monoclinic Pb2 Si3 (#12) | LDA | density of electronic states g(E) within roughly 0.2 eV on either side of the Fermi level: 0.087 states/eV per atom
Ti2AgB2 (Cmmm) | PET-OMAD-S (machine-learned potential) | GH: 95.89 GPa | Young's modulus E in the Hill approximation: 238.2 GPa | Poisson's ratio (Hill): 0.242 | longitudinal acoustic velocity (polycrystalline average): 6.626 km/s | S-wave velocity of the polycrystalline material: 3.866 km/s | θD from elastic constants: 563.0 K
trigonal C1 Sc1 Sn1 Zr1 (#164) | HSE06 | calculated Eg: 0.0 eV
LiNbO3-type magnesium metasilicate | PET-OMat-S (machine-learned potential) | lowest ω_opt(Γ) (< 0 if imaginary): 260.1 1/cm | average κL at 300 K: 15.21 W m-1 K-1 | phonon thermal conductivity perpendicular to the c-axis at 300 K: 15.13 W m-1 K-1 | lattice thermal conductivity parallel to c (300 K): 15.36 W m-1 K-1 | average κL at 300 K (isotopically pure): 15.40 W m-1 K-1 [observed: MgSiO3 (enstatite, Pbca): thermal conductivity = 4.34 W/(m K) (293 K)]
monoclinic Al2 Cu2 S1 Te3 (#5) | PET-MAD-S 1.6 (machine-learned potential) | bulk modulus B0: 58 GPa
orthorhombic GaSe (gallium selenide) (#58) | r²SCAN | crystal density: 4.691 g/cm3 | average nearest-neighbor distance: 2.452 Å | c-axis length: 3.840 Å | mean Ga-site bond distance (CN = 4): 2.456 Å [observed: GaSe (phase not stated): density = 5.03 g/cm³ (298 K)]
Na3Ba3P2Sb (P-62m) | r²SCAN | average volume per atom: 30 Å³ per atom
NaZnSO4F (C2/c) | PBEsol+D3 | formation energy per atom: -1.9 eV per atom
monoclinic Mo1 Si2 W1 (#11) | r²SCAN+SOC | density of electronic states g(E) within roughly 0.2 eV on either side of the Fermi level: 0.120 states/eV per atom
tetragonal Ag1 Ca1 La1 Mg1 (#99) | PBEsol | formation energy per atom: -0.2 eV per atom
monoclinic Ge1 Nb3 Si3 W1 (#6) | r²SCAN | formation energy per atom: -0.2 eV per atom
orthorhombic In1 Sn1 (#59) | SG4 | density of electronic states g(E) within roughly 0.2 eV on either side of the Fermi level: 0.465 states/eV per atom
orthorhombic Fe1 Mn2 Ru1 (#25), at 4 GPa | r²SCAN | average volume per atom: 11 Å³ per atom
tetragonal Al3 Cu1 Ir1 Ni1 (#99) | HSE12 | C33: 254.0 GPa | C44: 129.2 GPa | Poisson's ratio (Hill): 0.253 | longitudinal acoustic velocity (polycrystalline average): 6.091 km/s | S-wave velocity of the polycrystalline material: 3.505 km/s | θD from elastic constants: 496.9 K
rhombohedral Ba2 O6 Se1 Sr1 (#148), in the unit cell of Ba2SrTeO6 | PBEsol | calculated lowest direct bandgap: 2.099 eV
orthorhombic P1 S3 Tl1 (#71) | r²SCAN | formation energy per atom: -0.4 eV per atom
Zr3InN (Pm-3m) | PBEsol (remark: without LO-TO splitting) | highest Γ-point phonon frequency: 517 1/cm
trigonal C1 N2 Ta6 (#162) | LDA | formation energy per atom: -1.0 eV per atom
monoclinic Be2 Mg1 S2 Se2 Zn1 (#3) | PET-OMat-S (machine-learned potential) | average volume per atom: 19 Å³ per atom
monoclinic Br2 Pt1 Se1 (#11) | rVV10 (remark: without LO-TO splitting) | highest Γ-point phonon frequency: 234 1/cm
cubic C1 In1 Pt3 (#221) | vdW-DF3-opt2 | calculated Eg: 0.0 eV
rhombohedral Sb4 Se3 (#166), -1% axial strain in the [1-100] direction | rVV10 (remark: without LO-TO splitting) | highest Γ-point phonon frequency: 183 1/cm
NaAlSnTeSe3 (P1), at 2 GPa | HSE12 | calculated Eg: 2.9 eV
triclinic Al2 Ba1 Se6 Si1 (#1) | MACE-MPA-0 (machine-learned potential) | lowest ω_opt(Γ) (< 0 if imaginary): 40.80 1/cm